1. fluorinated wurtzite ZnO(0001), with 5.6 bridging F per nm², etch step *ZnF2 + HCl(g) → *ZnF2-Cl + H (on 1 F) (HCl splitting its H-Cl bond), 1.08 nm² cell: r2SCAN+rVV10 (remark: the polar slab has an unscreened field) slab HOMO energy vs. vacuum before the reaction step -6.82 eV, E_LUMO (slab, before reaction, vs. vacuum) -5.23 eV
2. polar orthorhombic (Pca21) ZrO2 with Ce on 12.5% of the cation sites, (111) film at 0% biaxial strain, one quasi-random Zr28Ce4O64 cell, single domain, axis 1 the long one and 3 along the polarization as counted from fluorite: PBEsol (remark: not checked against measurements) elastic constant C44 75 GPa, elastic constant C55 73 GPa, elastic constant C66 105 GPa
3. the aqueous cleavage of the Si-N bond of Si(NHSiH3)3-NH2 (a cluster model of silicon nitride) by water (helped by ethylenediamine), 3 further explicit waters, etchant at 1 mol/L, associative path: ωB97M-V/SMD//B3LYP-D4 (remark: this method missed its lab check; ωB97M-V's Si-N barriers are far below those from measured etch rates) overall free-energy barrier ΔG‡ (25 °C, largest climb from the reactants or any earlier minimum) 63.8 kJ/mol, log10 of the Eyring rate constant per bond (s⁻¹) at 25 °C and 1 M etchant 1.6, log k_2 (Eyring, per bond, k_2 in M⁻¹ s⁻¹, 25 °C, infinite dilution) 1.6
4. the gas-phase dissociation SiMe3(nPr) → SiMe2(nPr) + CH3: B2GP-PLYP-D3(BJ)//ωB97X-D3(BJ) (remark: not checked against measurements) BDE at 0 K 3.87 eV
5. ferroelectric orthorhombic HfO2, nitrogen incorporated on the oxygen sublattice (N_O), charge 0, spin 1/2, on the O site with 3 Hf at a mean 2.10 Å, about C1 symmetry, nucleus: O with 3 Hf at 2.03 to 2.14 Å, 2.81 Å from the atom with the most spin: HSE06 (remark: the electron may be partly the host's own) a_iso(¹⁷O) -9.38 MHz, ¹⁷O anisotropic hfi parameter (A∥ − a)/2 -3.99 MHz, ¹⁷O NQCC 1.97 MHz, electric field gradient asymmetry parameter 0.73, integrated spin magnetization in the atom's Voronoi volume 0.022 electrons, PAW-sphere s spin population of the atom 0.001 electrons
6. thermal Ru ALD on Ru(0001) using CpRu(CO)2Me and HCOOH, doses: 10 Pa for 2 s then 100 Pa for 10 s, with 5 s purges: a mean-field microkinetic model on optB88-vdW//rev-vdW-DF2 (worse than guessing on published processes) (remark: this model missed its lab check; the model has no sink for the precursor's carbon, so any that stays limits growth; no sign that the precursor is stable; near this end, the cycles swing, perhaps falsely, and their mean is taken) upper temperature limit of the ALD window (scanned from 50 to 400 °C) 400 °C
7. amorphous Al2O3 with 7.2 OH per nm², reaction Si(nPr)Cl3 → Si(nPr)Cl2* + Cl* (Si(nPr)Cl3 = trichloro(propyl)silane), 1.11 nm² cell, gas at 10 Pa: transition-state theory on optB88-vdW//r2SCAN+rVV10 (remark: r2SCAN+rVV10 missed its lab check on sticking probabilities; includes a surface proton's move; one patch of a glass that a learned potential made; the product can fall back, so it assumes a further step that takes 1 s; the slab has a lower form; with estimated vibrations) log10(net TOF / s⁻¹) at 150 °C, without competing reactions -9.6, log10(net TOF / s⁻¹) at 250 °C, without competing reactions -10.7, log10(net TOF / s⁻¹) at 350 °C, without competing reactions -11.4, log10(net TOF / s⁻¹) at 450 °C, without competing reactions -11.9
8. amorphous mixed oxide of indium, gallium and zinc in the atomic proportions 2:1:1, O atom (bonded to 2 In and 2 Ga; to 1 In and 2 Ga without the defect; 3.10 Å from the defect) at an O vacancy holding two H (charge +2; as one H on metal and a hydroxyl; the missing O was bonded to 1 In, 1 Ga and 2 Zn; nearest metals In at 1.8 Å, Zn at 2.0 Å, Zn at 2.2 Å, Ga at 2.4 Å and Zn at 3.6 Å): HSE06 on r2SCAN geometries (remark: such values missed their lab check; a learned potential made the glass) electric quadrupole coupling constant C_Q of the O-17 nucleus 2.90 MHz
9. loss of neutral OH from gas-phase Os(OH)⁺ to give Os⁺: ωB97M-V//ωB97X-D3(BJ) (remark: not checked against measurements; includes a large, rough spin-orbit shift) reaction energy for dissociation at 0 K 3.73 eV
10. isolated neutral Ba–Ir atom pair, lowest electronic state found, head-on collision, by centre-of-mass energy: scalar-relativistic PBE0 (remark: not checked against measurements; lacks spin-orbit coupling, which matters here) apsis of the collision at 1 eV 1.840 Å, apsis of the collision at 3 eV 1.783 Å, apsis of the collision at 10 eV 1.660 Å, apsis of the collision at 30 eV 1.487 Å, apsis of the collision at 100 eV 1.250 Å
11. the gas-phase reaction BiH2(vinyl) → BiH + C2H4: transition-state theory on ωB97M-V//PBE0-D3(BJ) (remark: not checked against measurements; the products need a change of spin) log10 k∞ (s⁻¹) at 200 °C -0.8, log10 k∞ (s⁻¹) at 300 °C 1.7, log10 k∞ (s⁻¹) at 400 °C 3.4
12. one Mg atom on a substrate-free GaSe single layer with an isolated Se vacancy in the uppermost Se plane: r2SCAN+rVV10 (remark: not checked against measurements; leaving the opening costs more) through-plane migration barrier across the sheet from the deepest site 1.98 eV
13. W(110) (clean surface), reaction [C2H3O2]* + Hf(OiPr)4 → OiPr* + [C2H3O2]Hf(OiPr)3* (Hf(OiPr)4 = tetraisopropoxohafnium) at a full inhibitor layer of acetic acid (bound by AcOH → C2H3O2* + ½ H2; 7.4 per nm²), 1.48 nm² cell, gas at 10 Pa: transition-state theory on optB88-vdW//r2SCAN+rVV10 (remark: not checked against measurements; from a constrained structure, not a true saddle; the final products' energy is unknown; with estimated vibrations) log10(net TOF / s⁻¹) at 150 °C, without competing reactions -77.4, log10(net TOF / s⁻¹) at 250 °C, without competing reactions -63.7, log10(net TOF / s⁻¹) at 350 °C, without competing reactions -54.4
14. one Cd atom on free-standing pristine monolayer 1H-MoSe2, at the transition state for passing through: r2SCAN+rVV10 energy penalty for distorting the sheet 6.07 eV
15. beta-Si3N4, gold incorporated on the silicon sublattice (Au_Si), charge +1, spin 1, about C1 symmetry, nucleus: Si with 4 N at 1.70 to 1.77 Å, 1.77 Å from the atom with the most spin: HSE06 integrated spin magnetization in the atom's Voronoi volume 0.002 electrons, PAW-sphere s spin population of the atom -0.002 electrons, spin-up minus spin-down p occupation in the atom's PAW sphere -0.005 electrons, atomic d spin population ρ_d (PAW sphere) 0.004 electrons
16. hydroxylated monoclinic ZrO2(-111), with 4.5 bridging OH per nm², tetrakis(dimethylamido)zirconium adsorbed on a full inhibitor layer of bis(dimethylamino)dimethylsilane (bound by SiMe2(NMe2)2 + H* → SiC4H12N* + C2H7N; 2.3 per nm²), 1.33 nm² cell: rev-vdW-DF2//r2SCAN+rVV10 (remark: not checked against measurements; the reference layer relaxed to a lower form) molecular E_ads, negative for exothermic adsorption -0.54 eV
17. the gas-phase dissociation TaF4(SMe)⁻ → TaF3(SMe)⁻ + F: ωB97M-V//ωB97X-D3(BJ) (remark: not checked against measurements) reaction energy for dissociation at 0 K 5.76 eV
18. a-SiO2 surface at a coverage of 4.1 Si-CH3 nm⁻², etch step (*O)3Si(CH3) + HF(g) + H2O(g) → (*O)3SiF + CH4(g) + H2O(g) (HF replacing CH3, with H2O as the proton's relay), at the Si that starts bonded to O at 1.61, O at 1.64, O at 1.66 and C at 1.84 Å, whose 1.84 Å bond breaks, 1.45 nm² cell: HSE06-D3(BJ)//r2SCAN+rVV10 with a CCSD(T) cluster correction (remark: r2SCAN+rVV10 missed its lab check on barriers; a lower path may exist; may include the release of crowding strain; one patch of a glass that a learned potential made; one site of one small amorphous model) E_act (adsorbed reactants → TS) 2.69 eV, ΔE‡ measured from the separated reactants 1.85 eV, reverse barrier from the adsorbed products 4.00 eV
19. [In(C2H7NO)(H2O)4]³⁺ in aqueous solution, octahedral, singlet, ligand bound by 1 alcohol OH and 1 amine N, protonated at coordinated alcohol O; ligand, in any protonation state: ethanolamine: B3LYP-D4/C-PCM with no outer waters highest harmonic frequency 3794 cm^-1
20. gas-phase ion-pair formation e⁻ + SiH3(hmds) → SiH3⁻ + hmds⁺ (rearranged) + e⁻, hmds: bis(trimethylsilyl)amido: PBE0-D3(BJ)//ωB97X-D3(BJ) (remark: not checked against measurements) reaction threshold energy from thermochemistry at 0 K 8.69 eV
21. D022 NbPd3 [#139], r2SCAN structure: HSE06 + Boltzmann transport with a constant mean free path (remark: not checked against measurements) transverse orbital magnetoresistance Δρ/ρ at Bλ = 100 T nm (averaged over three axes) 0.31 %, transverse orbital magnetoresistance Δρ/ρ at Bλ = 1000 T nm (averaged over three axes) 18 %, longitudinal orbital MR (three-axis average, field × mean free path = 100 T nm) 0.19 %, longitudinal orbital MR (three-axis average, field × mean free path = 1000 T nm) 12 %
22. hexagonal La2O3 [#164], vacancy on the lanthanum sublattice (V_La), net spin 0 μB at charge -1 and 1 μB at charge -2, in a metastable form at charge -2: r2SCAN (remark: one charge is never the lowest (negative U); this method missed its lab check) (-1/-2) CTL above the VBM 1.14 eV, (-1/-2) CTL below the CBM 3.09 eV
23. gaseous Si(SiMe3)Cl, name: chloro(trimethylsilyl)silicon: ωB97M-V//ωB97X-D3(BJ) (remark: not checked against measurements) electron affinity (adiabatic) 1.39 eV
24. isolated neutral Ga–Te atom pair, lowest electronic state found, positive if the Te end is positive: scalar-relativistic r2SCAN electric dipole moment μ(r = 0.3 Å) -1.46 D, electric dipole moment μ(r = 0.35 Å) -0.50 D, electric dipole moment μ(r = 0.45 Å) -1.04 D, electric dipole moment μ(r = 0.5 Å) -0.82 D, electric dipole moment μ(r = 0.6 Å) -3.52 D, electric dipole moment μ(r = 0.7 Å) -0.20 D
25. wurtzite Al0.75Sc0.25N with Y on 8.33% of the cation sites, stress-free, one quasi-random Al32Sc12Y4N48 cell: r2SCAN+rVV10 effective coordination number (ECN) of N 3.7, mean interatomic distance from N to its bonded neighbors 1.951 Å
26. gas-phase reaction In(thd)3 → In(thd)2 + thd, thd: 2,2,6,6-tetramethyl-3,5-heptanedionato: ωB97M-V//PBE0-D3(BJ) (remark: not checked against measurements) BDE at 298 K 397.0 kJ/mol, Gibbs free energy of reaction at 298 K and 1 bar 320 kJ/mol, Gibbs free energy of reaction at 500 K and 1 bar 265 kJ/mol, Gibbs free energy of reaction at 700 K and 1 bar 211 kJ/mol
27. dissociative electron attachment to gas-phase MgF(NH2) forming NH2⁻ and MgF: CCSD(T)//ωB97X-D3(BJ) (remark: not checked against measurements) reaction threshold energy from thermochemistry at 0 K 2.85 eV
28. formation of IrF5 and SiCl3F from IrF6 and SiCl3 via gas-phase abstraction: r2SCAN-D4//ωB97X-D3(BJ) (remark: the same calculation in ωB97M-V missed its lab check on transition metals' reaction enthalpies; a ground state's spin is unsure; strong spin-orbit coupling is left out) reaction enthalpy ΔH_r (298 K) -239.5 kJ/mol
29. Si(100)-(2×1) with the dangling bond of every dimer atom saturated by one F: HSE06 ΔSCF on r2SCAN+rVV10 geometries vacuum-referenced Si 2p3/2 XPS binding energy of the interior component at a depth of roughly 6 Å (calibrated to a single measured peak) 105.72 eV
30. amorphous TiO2 with 4.1×10¹⁴ OH/cm², reaction MoOF4 → MoOF3* + F*, 1.46 nm² cell, gas at 10 Pa: transition-state theory on optB88-vdW//r2SCAN+rVV10 (remark: r2SCAN+rVV10 missed its lab check on sticking probabilities; a lower path may exist; one patch of a glass that a learned potential made; the product can fall back, so it assumes a further step that takes 1 s; with estimated vibrations) log10(net TOF / s⁻¹) at 150 °C, without competing reactions -0.2, log10(net TOF / s⁻¹) at 250 °C, without competing reactions -2.6, log10(net TOF / s⁻¹) at 350 °C, without competing reactions -4.4, log10(net TOF / s⁻¹) at 450 °C, without competing reactions -5.7
31. InGaZnO4 quenched into the amorphous state at 3 K ps⁻¹, Zn atom (bonded to 4 O; 2.91 Å from the defect) (the higher in coupling of 2 such) at an O vacancy holding one H (charge -1; as H on metal; the missing O was bonded to 2 In and 1 Zn; nearest metals Zn at 1.4 Å, Ga at 1.5 Å, In at 2.4 Å, Zn at 2.9 Å and Zn at 3.5 Å): r2SCAN (remark: such values missed their lab check; a learned potential made the glass; metals trap two of the electrons, and in HSE06 such forms are almost never as stable as charge +1) ⁶⁷Zn NQCC (C_Q) 27.5 MHz, quadrupolar asymmetry parameter η_Q 0.33
32. tetragonal (P42/nmc) Hf0.25Zr0.75O2 doped with 3.12 at.% Ge (cation basis), stress-free, one quasi-random Zr24Hf7GeO64 cell: r2SCAN+rVV10 (remark: not checked against measurements) mean electronic dielectric constant 5.00